Calculated properties

When a Ga atom (bonded to 5 O; 2.37 Å from the defect) at interstitial H (charge -1; as a hydroxyl; nearest metals Ga at 2.4 Å, Zn at 2.5 Å, Ga at 2.8 Å, In at 2.8 Å and Zn at 3.0 Å) in amorphous oxide with a metal composition of In:Ga:Zn = 1:4:1 is calculated with LAK on r²SCAN geometries (remark: such values missed their lab check; a learned potential made the glass; metals trap two of the electrons, and in HSE06 such forms are almost never as stable as charge +1), the nuclear quadrupole coupling constant C_Q of ⁷¹Ga is 15.5 MHz.